intermediate in the aqueous oxidation of the Si-Si bond of SiH3-SiH3 (a cluster model of silicon) by HO2⁻, 6 further explicit waters, etchant at 1 mol/L, multistep oxidation; at this point: with the bond whole
functional: ωB97M-V/SMD//B3LYP-D4
Wiberg index of the scissile Si–Si bond to the leaving group: 0.97
intrinsic atomic orbital partial charge on the central silicon atom: 0.33 e
intrinsic atomic orbital (IAO) charge of the departing silicon: 0.51 e